[DFT (r2SCAN)] Ce2CuInPt [Pmc21, orthorhombic] (remark: doubtful: the average over energy may be far from the value at the Fermi level itself, and can even change the other way): density of states N(E) averaged over approximately E_F ± 0.4 eV = 3.218 states/eV per atom
[rVV10] Br2IZr [Amm2, orthorhombic], point defect v_{Br}[0] (site 3 of 3), 32-atom cell, from the pure elements: formation energy = 3.79 eV
[DFT (r2SCAN)] Co4Cu2Ni [R-3m, rhombohedral], (11-20)-oriented surface, 6.2 Å film: E_vac − E_F = 4.49 eV
[DFT (r2SCAN)] BiPdYb [F-43m, cubic]: unit cell dimension a = 6.703 Å, density = 10.77 g/cm3, mean distance to the closest neighbouring atom = 2.902 Å, shortest interatomic distance = 2.902 Å; vs measured: a = 6.59 Å (MgAgAs type)